Computed values

1. substrate-free Hf0.5Zr0.5O2 film 6 cation layers thick, cut parallel to the (001) plane of the antipolar Pbca crystal, indexed on a 10.0 × 5.2 × 5.1 Å cell, Hf and Zr in alternate planes, bare, doped with 1 Ti for Hf per 53 Å² cell, dopants in the outermost cation layer: r²SCAN+rVV10 (remark: this method missed its lab check) segregation energy relative to the slab center (negative = favorable) -1.077 eV per Ti
2. a free-standing (111) film of 6 cation layers cut from polar orthorhombic (Pca21) HfO2, polar axis c, with 1 × (OH⁻ added on the positive face and H⁺ added on the negative face), doped with 1 Ti for Hf per 45 Å² cell, dopants in the outermost cation layer at the polarization's negative face: r²SCAN on r²SCAN+rVV10 geometries (remark: the same calculation in r2SCAN+rVV10 missed its lab check) segregation energy relative to the slab center (negative = favorable) -0.290 eV per Ti